Calculated properties

Y3NiCd2 [P-3m1], on the lattice of Y3PtCd2 by TM → density of states within about 0.2 eV of the Fermi level 0.699 states/eV per atom
Ca5Ga4Ge [P4/mmm], lattice parameters set to Ca5Ga4Sn values by HISS+SOC → density of states within about 0.2 eV of the Fermi level 0.356 states/eV per atom
SnS [P63/mmc] by DFT-PBEsol → density of states within about 0.2 eV of the Fermi level 0.206 states/eV per atom, mean Fermi velocity 6.457 10⁵ m/s, energy relative to the Imm2 structure 54.51 meV/atom
CoAgNi6 [P2/m] by DFT-HSE06 (remark: doubtful: the cell isn't fully relaxed) → density of states within about 0.2 eV of the Fermi level 0.357 states/eV per atom, spin polarisation near the Fermi level -32.87 %, largest spin moment on one atom 2.226 μB
Ba2Pt6Si [C2/m] by DFT-r2SCAN → density of states within about 0.2 eV of the Fermi level 0.280 states/eV per atom
CdMoF6 [R-3], lattice parameters set to MgMoF6 values by DFT-PBEsol → density of states within about 0.2 eV of the Fermi level 0.939 states/eV per atom, spin polarisation near the Fermi level 100 %, largest spin moment on one atom 1.228 μB
Mg3Y4Ga [P4/mmm] by DFT-PBEsol → density of states within about 0.2 eV of the Fermi level 0.959 states/eV per atom
MAX-phase V2GaC by DFT-HSE06 → density of states within about 0.2 eV of the Fermi level 0.421 states/eV per atom